Calculated properties

Calculations on Mn-doped 3C-SiC (F-43m) with 3.12% of the C sites substituted (1.5×10²¹ cm⁻³) (neutral dopants in periodic images, cell of undoped host at r2SCAN, Cs, no SOC) with LAK on r2SCAN geometries (remark: not checked against measurements; another form is close in energy, and other methods may prefer it; the valence band edge is ill-defined) yield a calculated mean energy of the lowest minority-spin impurity band in the gap (above the valence band edge) of 0.36 eV, a calculated bottom of the lowest minority-spin impurity band in the gap (above the valence band edge) of 0.16 eV, a calculated top of the lowest minority-spin impurity band in the gap (above the valence band edge) of 0.55 eV, a filling of the lowest minority-spin impurity band in the gap of 100 %, a share on Mn of the lowest minority-spin impurity band in the gap of 52 % and a share on Mn's neighbors of the lowest minority-spin impurity band in the gap of 16 %.